- ordered SnSi1.5Ge1.5C (C2): HISS+SOC theoretical largest spacing between adjacent energy levels near the Fermi level 0.780 eV, theoretical ε(lowest unoccupied) − ε(highest occupied) 0.780 eV
- AgMnBr3 (C2/m), (110) surface, 11.5 Å film: r²SCAN magnetic moment 1.00 μ_B/atom
- Cs3TlK4S4 (Pm): r²SCAN (remark: doubtful) me* 1.58 m₀
- FeCo2Al4 (I4/mmm), neutral Co-on-Al antisite defect, supercell of 28 atoms: LDA electronic density of states near the Fermi level (within about 0.4 eV) 0.639 states/eV per atom, spin polarisation near the Fermi level -15.08 %, total magnetic moment per cell 2.325 μB, largest single-site spin moment (m_max) 1.472 μB
- Sr2Pt4Zn3In (P-4m2): OFR2 electronic density of states near the Fermi level (within about 0.4 eV) 0.346 states/eV per atom
- LaCu7O12 (Im-3), Pt atom occupying a Cu lattice site (6-fold site), substituted fraction x = 1/14: GGA-PBEsol substitution energy -0.60 eV
- CaRh3Sn2 (P6mm), neutral Ca vacancy, supercell size: 36 atoms, reference: pure elements: HSE (remark: doubtful: it includes the strain energy of another functional's geometry) energy of formation 3.95 eV
- BaSc2O4 (I41/amd), Br atom occupying an O lattice site, substituted fraction x = 1/16: r2SCAN0 (remark: doubtful: a hybrid seldom loses a moment, so this one has probably kept a false state from its start) theoretical largest spacing between adjacent energy levels near the Fermi level 4.195 eV, theoretical ε(lowest unoccupied) − ε(highest occupied) 0.000 eV, total magnetic moment per cell 0.000 μB, largest single-site spin moment (m_max) 0.000 μB